DFT results

DFT-PBEsol gives a neutral N vacancy (site 2 of 2) in β-Ge3N4 (P63/m) (28-atom cell) an average outward displacement of the defect's nearest neighbors of -0.089 angstrom and a largest host-atom relaxation distance of 0.109 angstrom.
DFT-PBEsol gives a neutral vacant titanium site (Va_{Ti}) in CHfNTi (P4/mmm, #123) (32-atom host supercell) an average outward displacement of the defect's nearest neighbors of 0.146 angstrom and a largest host-atom relaxation distance of 0.155 angstrom.